DFT results

Task: estimate the r2SCAN result for an In atom (neighbours O at 2.09, 2.15, 2.16 and 2.16 Å; nearest metal Zn at 2.91 Å; 1.85 Å from the defect) with the most spin in its sphere at an O vacancy (charge +1; the missing O was bonded to 3 In and 1 Zn; nearest metals In at 1.9 Å, Zn at 2.2 Å, In at 2.5 Å, In at 2.8 Å and In at 2.9 Å) in a-InGaZnO4 at a low density of 5.53 g/cm³ (remark: not checked against measurements; a learned potential made the glass; this method's Ga and In couplings were 30 to 70% too small in two measured radicals; the isotropic part lacks core polarization; this form is never the stable one in HSE06).
Answer: ¹¹⁵In hyperfine tensor average (Axx + Ayy + Azz)/3 2355 MHz, A_min(¹¹⁵In) (hyperfine principal value of smallest magnitude) 2286 MHz, principal value of A(¹¹⁵In) with the second-largest magnitude 2291 MHz and largest-magnitude principal value of the ¹¹⁵In hyperfine tensor 2486 MHz